Crystal & Space group & System & Functional & Remark & Electron effective mass m* [mₑ] \\
\hline
CF5NS2 & P-1, triclinic & -1% biaxial strain in the (100) plane & HSE06+D3 & doubtful & 4.87 \\
AgBi3O6 & P2/m, monoclinic & on the lattice of CuBi3O6 & r2SCAN & doubtful & 1.25 \\
Zr2N2O & I4/mmm, tetragonal & - & GLLB-SC & doubtful & 0.42 \\
LaAuO2 & Pnnm & - & AM05 & - & 0.40 \\
NaCaIrH6 & P42/mmc, tetragonal & - & LDA & doubtful & 0.51 \\
silver(I) dicyanamide (AgC2N3) & Cmcm, orthorhombic & +1% uniaxial strain along [001] & TASK & - & 0.47 \\
C6H6N4O2 & P-1, triclinic & +3% biaxial strain in the (001) plane & r²SCAN+D3(BJ) & doubtful & 3.60 \\
BiGaCl6 & R-3 & - & optB88-vdW & - & 0.85 \\